Calculated properties

MoO2Cl2 adsorbed on Si(111), with one OH on each top Si atom (coverage 0.87 per nm², intact) was studied in r2SCAN+rVV10 (remark: the gap nearly closes, so it's sensitive to the cell and method; an idealized termination; at best metastable, as a reacted form is lower in r2SCAN+rVV10), where its shortest bond from adsorbate Mo to surface O equals 2.19 Å, its shortest hydrogen bond (O-H···O, from the surface's H to the acceptor) equals 1.84 Å, its largest change in Mo-Cl bond length on adsorption equals 0.057 Å and its largest change in Mo-O bond length on adsorption equals 0.042 Å.